DFT results

monoclinic ZrO2 (P21/c), La on Zr's site, charge +2, spin 3/2, about C1 symmetry, nucleus: Zr with 7 O at 2.01 to 2.35 Å, 6.66 Å from the atom with the most spin by HSE06 (remark: a lower, rearranged state exists; the isotropic part lacks core polarization) -> ⁹¹Zr anisotropic hyperfine coupling constant b (A∥ = a + 2b) -0.44 MHz
ZrSiO4 (I4_1/amd), silicon monovacancy, charge -3, spin 1/2, about Cs symmetry, nucleus: Zr with 8 O at 1.91 to 2.37 Å, 4.52 Å from the atom with the most spin by r2SCAN on HSE06 geometries (remark: this charge is never the stable one; the isotropic part lacks core polarization; in a test radical the isotropic part was over 25% off the all-electron value) -> ⁹¹Zr anisotropic hyperfine coupling constant b (A∥ = a + 2b) -0.76 MHz
HfZrO4 (Pc), vacancy–aluminum defect pair (V_{O}–Al_{Hf}), polar orthorhombic phase, Hf and Zr in alternate (001) planes, charge 0, spin 1/2, on the O site with 2 Hf and 2 Zr at a mean 2.19 Å, about C1 symmetry, nucleus: Zr with 6 O at 2.03 to 2.26 Å, 3.52 Å from the atom with the most spin by DD-PBE0 on HSE06 geometries (remark: hardly checked against measurements for such a metal; the orbital term is left out, and may be large; the isotropic part lacks core polarization) -> ⁹¹Zr anisotropic hyperfine coupling constant b (A∥ = a + 2b) -12.9 MHz
low quartz (SiO2), vacancy–zirconium defect pair (V_{O}–Zr_{Si}), charge +1, spin 1/2, about C1 symmetry, nucleus: Zr with 3 O at 1.89 Å, part of the defect, 3.03 Å from the atom with the most spin by r2SCAN on HSE06 geometries (remark: this charge is never the stable one; the isotropic part lacks core polarization; in a test radical the isotropic part was over 25% off the all-electron value) -> ⁹¹Zr anisotropic hyperfine coupling constant b (A∥ = a + 2b) -23.4 MHz
α-Al2O3 (R-3c), zirconium at the aluminum position, charge -1, spin 1, about C3 symmetry, nucleus: Zr with 6 O at 2.12 to 2.23 Å, part of the defect and with the most spin by HSE06 (remark: hardly checked against measurements for such a metal; the orbital term is left out, and may be large; the isotropic part lacks core polarization) -> ⁹¹Zr anisotropic hyperfine coupling constant b (A∥ = a + 2b) 8.92 MHz